DFT results

(111) face of silicon with one hydrogen atom chemisorbed on every outermost atom, reaction Si-H* + MgCp2 → Si-Mg(C5H5)* + CpH (ligand exchange on a hydrogen-ended surface), 1.15 nm² surface cell by r²SCAN+rVV10 => length of the newly formed Mg–Si bond in the product 2.55 Å
gas-phase ion-pair formation e⁻ + AlCl3(NHMe2) → AlCl2(NHMe2)⁺ + Cl⁻ + e⁻ by B2GP-PLYP-D3(BJ)//ωB97X-D3(BJ) (remark: not checked against measurements) => thermodynamic threshold energy at 0 K 7.67 eV
beta-Si3N4 (P63/m), B on Si's site next to C on N's site, in its lowest form at each charge by HSE06 (remark: the supercell may bias an open shell's anisotropy; not checked against measurements) => Fermi level above E_V at which the stable charge state changes between +1 and 0, for a hydrostatic volume change of -1.5% 1.059 eV, Fermi level above E_V at which the stable charge state changes between +1 and 0, for a hydrostatic volume change of +1.5% 1.225 eV, defect level E(+1/0) − E_v, (001) biaxial strain of -2% 0.854 eV, defect level E(+1/0) − E_v, (001) biaxial strain of +2% 1.471 eV, Fermi level above E_V at which the stable charge state changes between +1 and 0, for the lowest-energy defect orientation at -1% strain under uniaxial stress along [100] 1.125 eV, Fermi level above E_V at which the stable charge state changes between +1 and 0, for the lowest-energy defect orientation at +1% strain under uniaxial stress along [100] 1.204 eV
monoclinic CuAl (C2/m), (100) facet, outer planes as cut: Cu/AlCu/Cu/Al at depths of 0.0/1.1/2.2/2.3 Å, axes: 12.1 × 4.1 × 6.9 Å by rev-vdW-DF2 (remark: not checked against measurements) => E_vac − E_F 4.55 eV
3C-SiC (F-43m), Zn on Si's site, charge -2, no free-carrier scattering, 1e20 defects/cm³ by PBEsol (partly with r²SCAN force constants) + T-matrix and Boltzmann transport (remark: the same calculation in r2SCAN missed its lab check on dopants that give free carriers; the defect's scattering is probably a little low; may not be converged in the phonon mesh) => reduction in lattice thermal conductivity at room temperature 54 %, defect contribution to the thermal resistivity at room temperature 2.4 m K/kW
amorphous In-Ga-Zn-O (In:Ga:Zn = 10:1:1), O atom (neighbours Zn at 1.92 Å (which has 4 O), In at 2.07 Å (6 O), In at 2.11 Å (6 O)), sample 3, generated by quenching, no defect introduced, smeared by 1 eV, energy axis anchored to the peak position measured for ZnO by r²SCAN with a full core hole (remark: such values missed their lab check; a learned potential made the glass) => leading-edge position of the O K-edge XAS at σ_abs = 0.25 Mb 530.95 eV, O K-edge XAS centroid (528–548 eV) 538.49 eV, position of the 1st of 3 absorption peaks at the O K edge 532.8 eV, O K-edge XAS peak position (peak 2 of 3) 535.7 eV, hν at O K-edge XAS peak 3 of 3 538.2 eV
gas-phase dissociation SiCl3(StBu)⁻ (in loosely held pieces) → SiCl2(StBu) + Cl⁻ by ωB97M-V//ωB97X-D3(BJ) (remark: not checked against measurements) => dissociation energy (T = 0 K) 2.20 eV
orthorhombic PdSn3 (Cmce), r2SCAN-relaxed structure, b < c < a by HSE06 => ρ₀λ product along a (constant mean free path approximation) 17.5 ×10⁻¹⁶ Ω m², product of bulk resistivity and electron mean free path for current along b, with constant mean free path 17.9 ×10⁻¹⁶ Ω m², resistivity–mean free path product for transport along c, constant-λ approximation 20.4 ×10⁻¹⁶ Ω m², resistivity times electron mean free path (same λ for all states, from the directional mean of the conductivity) 18.5 ×10⁻¹⁶ Ω m²
glassy InGaZnO4, reaction Ga-O + HF → Ga-F + H-O of one molecule with one Ga-O bond, for cleavage of one 1.89 Å bond chosen for its low final-state energy, with attack on Ga bound to 5 O and the leaving O bridging 2 Ga and 1 Zn at 96° and 149° to the cleaved bond by r²SCAN on r²SCAN+rVV10 geometries (remark: the same calculation in r2SCAN+rVV10 missed its lab check on reaction energies; a learned potential made the glass; other bonds change too; the search is unsure in glasses with a metal; the molecule falls apart with no barrier; the attacked bond doesn't fully break) => energy of reaction from the separated gas molecule and glass, negative when energetically favored -1.29 eV
unsupported ultrathin film of rutile-phase GeO2 (P42/mnm) consisting of 7 cation planes parallel to (001), uncovered surfaces by r²SCAN on r²SCAN+rVV10 geometries (remark: not checked against measurements) => surface energy σ (mean of both faces) 2.35 J/m², E − E_bulk(rutile, P42/mnm) 812.0 meV per cation, magnitude of the vacuum potential step across the slab 0.00 eV
reaction IrBr⁺(g) → Ir(g) + Br⁺(g) by ωB97M-V//ωB97X-D3(BJ) (remark: not checked against measurements; includes a large, rough spin-orbit shift) => dissociation energy (T = 0 K) 5.86 eV
cluster of 5 molybdenum atoms on an octahedrally coordinated (1T) HfS2 monolayer, unreacted with the surface by PBEsol (remark: the same calculation in r2SCAN+rVV10 missed its lab check; rests on an intact structure that is metastable against reacting with the surface; the flat form isn't level) => energy of the heaped or upright form less the flat-lying form 0.14 eV
single gas-phase pair of neutral Fe and Te atoms, most stable electronic state found by scalar-relativistic r²SCAN => energy of the HOMO with the atoms 0.3 Å apart -4.22 eV, energy of the HOMO with the atoms 0.35 Å apart -2.99 eV, energy of the HOMO with the atoms 0.4 Å apart -5.69 eV, energy of the HOMO with the atoms 0.45 Å apart -6.40 eV, energy of the HOMO with the atoms 0.5 Å apart -5.46 eV, energy of the HOMO with the atoms 0.6 Å apart -5.28 eV
hydrogen at the coincidence-lattice interface between the (110) face of Mo and the (001) face of TiN, A = 0.84 nm² per solute, coincidence lattice of 12:10 surface meshes, azimuthal rotation 26.2°, TiN strained by -1.9% and -4.1% by r2SCAN (remark: this method missed its lab check; an idealized interface, with no sites tried inside the TiN; the fracture surfaces are metastable) => Rice-Wang embrittlement energy per solute atom, signed negative for embrittlers and positive for cohesion enhancers, solute ending up on the TiN fracture surface 0.49 eV, solute-induced change in the work of separation per unit area, with the solute left on the TiN fracture surface 0.09 J/m²
amorphous SiO2 with 4.1 OH per nm², band of the symmetric C-H stretch of CH3 bonded to Si (2 modes per cell) at the reacting site after the step O-H* + SiMe3Cl → O-SiMe2Cl* + CH4, 1.5 nm² cell by r²SCAN+rVV10 (remark: not checked against measurements; one small patch, and a learned potential made the glass; the product may have lower forms) => surface-normal component of the infrared intensity per cell 0.4 km/mol
an isolated pair of neutral P and As atoms, lowest electronic state found, relative to the separate atoms by scalar-relativistic CCSD(T) (remark: not checked against measurements) => pair potential V(r) at r = 1.1 Å 53.00 eV, pair potential V(r) at r = 1.2 Å 33.58 eV, pair potential V(r) at r = 1.3 Å 20.02 eV, pair potential V(r) at r = 1.4 Å 10.71 eV, pair potential V(r) at r = 1.5 Å 4.514 eV, pair potential V(r) at r = 1.6 Å 0.534 eV